Mg substituting for Al at the Σ3 (111)[1-10] symmetric tilt grain boundary in CsCl-type NiAl, most stable site, one solute atom per 0.57 nm²; DFT (r2SCAN); minimum Mg-Ni distance from the solute 2.65 angstrom; minimum Mg-Al distance from the solute 2.93 angstrom; Q_Bader(Mg solute) 1.60 e; V_Voronoi of the Mg solute 14.5 Å3
indium zinc oxide (amorphous, 1 In per 5 Zn), O atom (bonded to 1 In and 3 Zn at 1.96 to 2.23 Å), defect-free, quenched sample 3; LAK on r2SCAN geometries (remark: such values missed their lab check; a learned potential made the glass); ¹⁷O QCC (C_Q) -2.71 MHz
Mo₂C (dimolybdenum carbide) (Pbcn), ζ-Fe2N-type structure, axes a < c < b, in shear on (010) along [001], other stresses relaxed; DFT (r2SCAN) (remark: past the first instability in r2SCAN); min. Mo-C distance at max. stress (neighbors defined at zero strain) 2.04 angstrom; d_max(Mo–C) at peak stress over pairs that are neighbors at zero strain 2.27 angstrom
rutile germanium dioxide (P4₂/mnm), S-on-O substitution (S_O), neutral; r2SCAN + T-matrix (remark: not checked against measurements); lowest resonance frequency of phonon scattering from scattering phase shifts, sharp and broad resonances alike 3.1 THz
an O dangling bond (backed by one Si) with added H near the interface of SiO2 on 3C-SiC(001), 3.6 Å into the amorphous SiO2 from interface 1; hybrid DFT (HSE06) (remark: one site in one model; its depth differs with its charge; a lower structure may be missing; this method missed its lab check); binding energy (positive if bound) relative to interstitial H 4.9 Å into the amorphous SiO2 (Fermi level at the CBM of 3C-SiC) 3.98 eV
reaction Ru(cymene)(tmm)* → Ru(tmm)* + cymene* on Ru(0001) precovered with 5.0 H per nm², 1.59 nm² cell, cymene: p-cymene, tmm: trimethylenemethane; RPBE//rev-vdW-DF2 (remark: the search may have missed a lower arrangement of the layer; the saddle is mainly another motion than the bond's breaking; the clean surface's value is doubtful); ΔE_TS relative to the clean surface (gas-phase reference for both) 0.25 eV
HfO2 (Pca21), Sr on Hf's site, charge -1, spin 1/2, about C1 symmetry, nucleus: O with 1 O at 2.07 Å and 4 Hf at 2.18 to 2.32 Å, 2.07 Å from the atom with the most spin; r2SCAN on HSE06 geometries (remark: this charge is never the stable one; the electron may be partly the host's own); ¹⁷O NQCC -5.31 MHz; integrated spin magnetization in the atom's Voronoi volume 0.350 electrons
AlN (P63mc), ordered alloy with Y on 1 of 6 Al sites, wurtzite structure, neutral Al5YN6 cell of symmetry P31m; DFT (r2SCAN) (remark: good to about 1 Å³); volume change per Y atom relative to the pure host 12.6 Å3
MgO (magnesium oxide), Li–Sc complex (Li_Mg–Sc_Mg), charge +1, spin 1/2, about Cs symmetry, nucleus: Li with 6 O at 1.95 to 2.32 Å, part of the defect, 2.32 Å from the atom with the most spin; hybrid DFT (HSE06) (remark: HSE06, which gave the structure, may spread the hole too far); isotropic HFCC of ⁷Li -5.58 MHz; axial component b of the ⁷Li hyperfine tensor (A∥ = A_iso + 2b) 1.80 MHz; quadrupole coupling constant χ(⁷Li) -0.05 MHz; integrated spin magnetization in the atom's Voronoi volume -0.001 electrons; site-projected net spin of s character (PAW sphere) -0.001 electrons; site-projected net spin of p character (PAW sphere) -0.001 electrons
gallium zinc oxide (amorphous, 1 Ga per 2 Zn), O atom (neighbours Zn at 1.86 Å (which has 2 O), Zn at 1.90 Å (4 O), Zn at 2.05 Å (4 O), Zn at 2.10 Å (4 O); 2.67 Å from the defect) at an O vacancy (charge 0; the missing O was bonded to 1 Ga and 3 Zn; nearest metals Zn at 1.4 Å, Ga at 1.7 Å, Zn at 2.5 Å, Zn at 2.7 Å and Zn at 2.8 Å); r2SCAN ΔSCF (remark: not checked against measurements; a learned potential made the glass); ΔE_B(O 1s) with respect to the pristine-film O average -0.17 eV
indium gallium oxide (amorphous, 3 In per 1 Ga), O atom (of a hydroxyl; neighbours In at 2.19 Å (which has 6 O), In at 2.24 Å (6 O), In at 2.48 Å (6 O); H at 0.979 Å; 0.98 Å from the defect) at interstitial H (charge +1; as a hydroxyl; nearest metals In at 2.5 Å, In at 2.7 Å, In at 2.9 Å, In at 3.0 Å and In at 3.1 Å); r2SCAN ΔSCF (remark: a learned potential made the glass; without the cell's charged background, about 0.2 eV higher per unit of positive charge); ΔE_B(O 1s) with respect to the pristine-film O average 1.74 eV
TaC(100)-supported Pd_4 cluster (bare support), lowest flat-lying form; r2SCAN+rVV10; minimum Pd–Pd distance within the cluster 2.77 angstrom; shortest distance to a surface C atom 2.00 angstrom; q_B(cluster) -1.05 e; cluster net spin magnetic moment from Hirshfeld analysis 0.0 Bohr magnetons; adhesion energy relative to the free cluster frozen in its supported geometry (positive = bound) 11.07 eV